{"formula": "orthorhombic Cs2PbO3", "sg": "Cmcm, no. 63", "case": "N_{O} center (3-fold site), 5.56% N", "xc": "DFT-PBEsol", "cell length a [Å]": 11.26, "lattice parameter b [Å]": 7.802, "c-axis length [Å]": 6.076, "average distance from the impurity site to its closest neighbour [Å]": 2.130, "relative change in volume per atom [%]": 0.462}
{"formula": "hexagonal Ti4InAlC2", "sg": "P-6m2, no. 187", "xc": "DFT (LDA)", "cell length a [Å]": 3.050, "c-axis length [Å]": 13.68}
{"formula": "cubic PdSe2", "case": "Cu_{Pd} center, 1 in 8", "xc": "DFT-PBE", "cell length a [Å]": 6.258, "mean dopant-site bond length (CN = 6) [Å]": 2.618, "relative change in volume per atom [%]": -0.501}
{"formula": "cubic BAs", "sg": "F-43m", "case": "Si substituting for B, 1 in 27", "xc": "DFT-PBE", "cell length a [Å]": 4.838, "mean dopant-site bond length (CN = 4) [Å]": 2.291, "relative change in volume per atom [%]": 1.794}
{"formula": "tetragonal AlAsS2Se2", "sg": "P-4, no. 81", "case": "Ge_{As} center, 1 in 4", "xc": "PBE+D3(BJ)", "cell length a [Å]": 6.098, "c-axis length [Å]": 8.223, "mean dopant-site bond length (CN = 4) [Å]": 2.321, "relative change in volume per atom [%]": -2.022}
{"formula": "Ge3Si", "sg": "P63mc", "case": "under -1.6% of biaxial strain in the (0001) plane", "xc": "DFT-PBEsol", "cell length a [Å]": 3.903, "c-axis length [Å]": 13.06}
{"formula": "monoclinic W4Se5Te3", "sg": "Cm, no. 8", "case": "Ta_{W} center (site 1 of 4), 1 in 8", "xc": "rVV10", "cell length a [Å]": 27.73, "lattice parameter b [Å]": 3.465, "c-axis length [Å]": 5.997, "mean dopant-site bond length (CN = 6) [Å]": 2.620, "relative change in volume per atom [%]": 0.586}
{"formula": "CeTe", "case": "(001)-oriented film, about 12 Å thick", "xc": "DFT-PBEsol", "cell length a [Å]": 4.407, "average distance from each atom to its closest neighbor [Å]": 3.087, "geometric thickness (center to center of the outermost atoms) [Å]": 9.865}